| compound | case | theory | remark | result |
|---|---|---|---|---|
| bare (110) face of tungsten | reaction Hf(NMe2)4 → C8H23HfN4* + H* (by C-H scission; Hf(NMe2)4 = tetrakis(dimethylamido)hafnium) at a full inhibitor layer of CF3COOH (bound by CF3COOH → C2OF3* + O* + ½ H2; 3.4 per nm²), less one molecule per cell,, 1.48 nm² cell | r²SCAN+rVV10 | - | Bader charge of the reacting C atom at the transition state 0.53 e; Bader charge of the reacting H atom at the transition state -0.24 e |
| hydroxylated (101) surface of α-cristobalite SiO2, 4.9 OH nm⁻², all single silanols | reaction O-SiMe3* + NH2 → O-SiMe2(CH2)* + NH3 (hydrogen abstraction by a radical; following O-H* + SiMe3(NMe2) → O-SiMe3* + HNMe2; the grafted Si is bonded to one O of the surface), 1.63 nm² cell | r²SCAN+rVV10 | - | Bader charge of the reacting C atom at the transition state -0.88 e; Bader charge of the reacting H atom at the transition state 0.25 e; Bader charge of the reacting N atom at the transition state -0.85 e |
| bare (0001) face of cobalt | reaction BuPO3H2 → C4H10O3P* + H* (by C-H scission; BuPO3H2 = butylphosphonic acid), 1.47 nm² cell | r²SCAN+rVV10 | - | Bader charge of the reacting C atom at the transition state -0.92 e; Bader charge of the reacting H atom at the transition state -0.12 e |
| bare (0001) face of ruthenium | reaction Hf(MeCp)2Me(OMe) → C14H19HfO* + H* (by C-H scission; Hf(MeCp)2Me(OMe) = methoxo(methyl)bis(methylcyclopentadienyl)hafnium) at a full inhibitor layer of 3-hexyne (bound by hexyne → C6H9* + ½ H2; 3.2 per nm²), 1.57 nm² cell | r²SCAN+rVV10 | - | Bader charge of the reacting C atom at the transition state 0.48 e; Bader charge of the reacting H atom at the transition state -0.13 e |
| diamond(111), with one H on each top C atom | reaction C-H* + HfCl4 → C-HfCl3* + HCl (ligand exchange on a hydrogen-ended surface), 0.88 nm² cell | r²SCAN+rVV10 | - | Bader charge of the reacting C atom at the transition state -0.43 e; Bader charge of the reacting H atom at the transition state 0.29 e; Bader charge of the reacting Hf atom at the transition state 2.34 e; Bader charge of the reacting Cl atom at the transition state -0.36 e |
| bare Pt(111) | reaction Ru(tmm)(CO)3 → C7H5O3Ru* + H* (by C-H scission; Ru(tmm)(CO)3 = tricarbonyl(trimethylenemethane)ruthenium) at a full inhibitor layer of (dimethylamino)trimethylsilane (bound by SiMe3(NMe2) → SiC5H14N* + ½ H2; 1.8 per nm²), 1.67 nm² cell | r²SCAN+rVV10 | the inhibitors move aside, over an unknown barrier | Bader charge of the reacting C atom at the transition state -0.21 e; Bader charge of the reacting H atom at the transition state 0.05 e |
| bare (111) face of copper | reaction Hf(NMe2)4 → C8H23HfN4* + H* (by C-H scission; Hf(NMe2)4 = tetrakis(dimethylamido)hafnium) at a full inhibitor layer of 1,3-dimethylimidazol-2-ylidene (bound by IMe → C5H7N2* + ½ H2; 3.4 per nm²), 1.48 nm² cell | r²SCAN+rVV10 | its electronic state is in doubt; the inhibitors move aside, over an unknown barrier | Bader charge of the reacting C atom at the transition state 0.42 e; Bader charge of the reacting H atom at the transition state -0.24 e |
| bare (110) face of molybdenum | reaction iPrOH → C3H7O* + H* (by C-H scission; iPrOH = isopropanol), 1.12 nm² cell | r²SCAN+rVV10 | - | Bader charge of the reacting C atom at the transition state -0.23 e; Bader charge of the reacting H atom at the transition state -0.20 e |
| otherwise H-covered (000-1) surface of 4H-SiC | reaction SiH3* → SiH2* + H* (decomposition of an adsorbed fragment; the group's H moves to a surface C atom that is two bonds from its site) at two neighbouring top atoms (C-SiH3 and bare C), 0.98 nm² cell | r²SCAN+rVV10 | - | Bader charge of the reacting C atom at the transition state -2.30 e; Bader charge of the reacting Si atom at the transition state 2.46 e; Bader charge of the reacting H atom at the transition state -0.30 e |
| amorphous HfO2 with 6.7 OH per nm² | reaction O-H* + butanal → O-(butanal·H)*, 1.19 nm² cell | r²SCAN+rVV10 | one patch of a glass that a learned potential made; other bonds change too | Bader charge of the reacting C atom at the transition state 1.04 e |
| amorphous TiO2 surface bearing 4.1 OH groups per nm² | reaction C2H3O2* + H2O → AcOH + OH* at a full inhibitor layer of acetic acid (bound by AcOH + OH* → C2H3O2* + H2O; 4.1 per nm²), 1.46 nm² cell | r²SCAN+rVV10 | one patch of a glass that a learned potential made | Bader charge of the reacting C atom at the transition state 1.68 e; Bader charge of the reacting H atom at the transition state 0.64 e |
| bare cubic TaN(100), distorted | reaction Ru(dmpd)2 → C14H21Ru* + H* (by C-H scission, on the surface's metal atoms; Ru(dmpd)2 = bis(2,4-dimethylpentadienyl)ruthenium), 1.54 nm² cell | r²SCAN+rVV10 | its electronic state is in doubt; other bonds change too; the ideal slab's distortion is peculiar to this cell | Bader charge of the reacting C atom at the transition state -0.37 e; Bader charge of the reacting H atom at the transition state -0.28 e |
| bare (110) face of tantalum | reaction BuSH → SH* + C4H9* (BuSH = butanethiol), 1.23 nm² cell | r²SCAN+rVV10 | - | Bader charge of the reacting C atom at the transition state -0.20 e; Bader charge of the reacting S atom at the transition state -0.63 e |